With rev-vdW-DF2//r2SCAN+rVV10, we obtain for the reaction [C6H6N]* + Ru(cymene)(chd) → [C6H6N]Ru(cymene)* + chd (Ru(cymene)(chd) = (1,3-cyclohexadiene)(p-cymene)ruthenium) at a full inhibitor layer of aniline (bound by aniline → C6H6N* + ½ H2; 1.9 per nm²), less one molecule per cell, on clean Ru(0001) (1.57 nm² cell) (remark: not checked against measurements; from a constrained structure, not a true saddle) an ETS − E(separated reactants) of -0.45 eV.
With r2SCAN+rVV10, we obtain for the reaction O-[C3H9Si]* + Ru(dmpd)2 → O-Ru(dmpd)* + [C3H9Si]dmpd (Ru(dmpd)2 = bis(2,4-dimethylpentadienyl)ruthenium) at a full inhibitor layer of (dimethylamino)trimethylsilane (bound by SiMe3(NMe2) + H* → SiC3H9* + C2H7N; 2.8 per nm²), less one molecule per cell, on a-SiO2 with an OH site density of 4.1 sites/nm² (1.45 nm² cell) (remark: not checked against measurements; from a constrained structure, not a true saddle; one patch of a glass that a learned potential made; the slab has a lower form) an ETS − E(separated reactants) of 2.09 eV and an activation barrier from the adsorbed state of 2.84 eV.
Calculations on the reaction Ru(tmm)(CO)3 → Ru(tmm)(CO)2* + CO (Ru(tmm)(CO)3 = tricarbonyl(trimethylenemethane)ruthenium) at a full inhibitor layer of acetylacetone (enol) (bound by Hacac + NH2* → C5H7O2* + NH3; 3.4 per nm²) on NH2/NH-terminated amorphous Si3N4 (4.3 NH2/nm², 4.3 NH/nm²) (1.16 nm² cell) with optB88-vdW//r2SCAN+rVV10 (remark: not checked against measurements; from a constrained structure, not a true saddle; its edge-sharing tetrahedra may be unusually reactive; one patch of a glass that a learned potential made; the slab has a lower form) yield an ETS − E(separated reactants) of 5.75 eV, an activation barrier from the adsorbed state of 6.39 eV and an ETS(inhibited) − ETS(uninhibited), each at its best site of 5.04 eV.